When 1T-TaSe2 is calculated with DFT (LDA), the D(E) averaged from about 0.2 eV below to about 0.2 eV above EF is 0.517 states/eV per atom and the ⟨vF⟩ is 5.324 10⁵ m/s.

When TaCo2Al (P4/mmm) is calculated with DFT (LDA), the D(E) averaged from about 0.2 eV below to about 0.2 eV above EF is 0.721 states/eV per atom and the ⟨vF⟩ is 3.752 10⁵ m/s.

When TiReS2Te2 (P-6m2) (with the lattice vectors of TaReS2Te2) is calculated with r2SCAN+D3(BJ), the D(E) averaged from about 0.2 eV below to about 0.2 eV above EF is 0.822 states/eV per atom.

We ran rev-vdW-DF2 on SrZrSb2 (R-3m) (with the lattice vectors of SrZrBi2) and found that its D(E) averaged from about 0.2 eV below to about 0.2 eV above EF is 0.248 states/eV per atom and its ⟨vF⟩ is 5.527 10⁵ m/s.

We ran SCAN on Pd4Al3Pb (R3) and found that its D(E) averaged from about 0.2 eV below to about 0.2 eV above EF is 0.200 states/eV per atom.

We ran DFT (LDA) on CuInO2 (P3m1) and found that its D(E) averaged from about 0.2 eV below to about 0.2 eV above EF is 0.414 states/eV per atom and its ⟨vF⟩ is 1.950 10⁵ m/s.

When GeSi3C3Sn (P3m1) (-1.5% (0001) biaxial strain) is calculated with DFT-PBEsol, the D(E) averaged from about 0.2 eV below to about 0.2 eV above EF is 0.188 states/eV per atom and the mean in-plane normal stress in the tension-positive convention is -4.777 GPa.

We ran GFN1-xTB (tight binding) on an ultrathin sheet of NbS2 (biaxial in-plane strain ε = +3%) and found that its D(E) averaged from about 0.2 eV below to about 0.2 eV above EF is 1.333 states/eV per atom, its elastic strain energy is 10.35 meV/atom and its average in-plane stress σ2D (+ tensile, − compressive) is 1.469 N/m.

We ran rSCAN on Nb4TiC2N3 (P-6m2) and found that its D(E) averaged from about 0.2 eV below to about 0.2 eV above EF is 0.477 states/eV per atom, its near-EF spin polarization is 13.67 % and its largest local spin magnetic moment μ_spin is 0.148 μ_B.

We ran WC on GeBiGaS4 (I-4m2) (remark: doubtful) and found that its D(E) averaged from about 0.2 eV below to about 0.2 eV above EF is 0.161 states/eV per atom.

When Be4MnZn (F-43m) is calculated with DFT-PBE, the D(E) averaged from about 0.2 eV below to about 0.2 eV above EF is 0.328 states/eV per atom, the near-EF spin polarization is -60.63 % and the largest local spin magnetic moment μ_spin is 2.640 μ_B.

We ran DFT-PBEsol on rock-salt TiC (Fm-3m) (pressure: 9 GPa) and found that its D(E) averaged from about 0.2 eV below to about 0.2 eV above EF is 0.146 states/eV per atom.

We ran optB88-vdW on PbTaCSn (Pmm2) and found that its D(E) averaged from about 0.2 eV below to about 0.2 eV above EF is 0.320 states/eV per atom and its ⟨vF⟩ is 5.058 10⁵ m/s.

We ran WC on PtRu3 (R-3m) (with the lattice vectors of PtNi3) and found that its D(E) averaged from about 0.2 eV below to about 0.2 eV above EF is 0.840 states/eV per atom and its ⟨vF⟩ is 6.180 10⁵ m/s.

We ran DFT (LDA) on Pt2CdZn (P4/mmm) and found that its D(E) averaged from about 0.2 eV below to about 0.2 eV above EF is 0.227 states/eV per atom and its ⟨vF⟩ is 10.62 10⁵ m/s.

Measurements on Ni (Fm-3m) find an ordered moment of 0.6 μB (fcc, for Ni, 0 K, neutron diffraction). We ran LDA+SOC on Ni (Fm-3m) and found that its D(E) averaged from about 0.2 eV below to about 0.2 eV above EF is 1.767 states/eV per atom, its ⟨vF⟩ is 2.703 10⁵ m/s and its largest local spin magnetic moment μ_spin is 0.669 μ_B.

When Pd3Co3Si2Ge (Pm) is calculated with DFT (LDA), the D(E) averaged from about 0.2 eV below to about 0.2 eV above EF is 0.852 states/eV per atom, the near-EF spin polarization is -35.97 % and the largest local spin magnetic moment μ_spin is 0.838 μ_B.

We ran PW91 on TiWRu2 (P4/mmm) (+1.5% (001) biaxial strain) and found that its D(E) averaged from about 0.2 eV below to about 0.2 eV above EF is 0.756 states/eV per atom and its ⟨vF⟩ is 4.073 10⁵ m/s.

When Cu2MnPbS4 (I-42m) is calculated with DFT-PBE, the D(E) averaged from about 0.2 eV below to about 0.2 eV above EF is 0.338 states/eV per atom, the near-EF spin polarization is 75.19 % and the largest local spin magnetic moment μ_spin is 3.091 μ_B.

When Hf4ZnPbC2 (P-6m2) is calculated with DFT-PBE, the D(E) averaged from about 0.2 eV below to about 0.2 eV above EF is 0.392 states/eV per atom.

We ran SCAN on W3Mo (R-3m) and found that its D(E) averaged from about 0.2 eV below to about 0.2 eV above EF is 0.449 states/eV per atom and its ⟨vF⟩ is 8.264 10⁵ m/s.

When TiNb3N2 (Imm2) is calculated with AM05, the D(E) averaged from about 0.2 eV below to about 0.2 eV above EF is 0.750 states/eV per atom.

When NaLiSn4As4 (P2/m) is calculated with PBE+D3, the D(E) averaged from about 0.2 eV below to about 0.2 eV above EF is 0.301 states/eV per atom.

We ran rSCAN on WHfSe4 (P3m1) and found that its D(E) averaged from about 0.2 eV below to about 0.2 eV above EF is 0.276 states/eV per atom.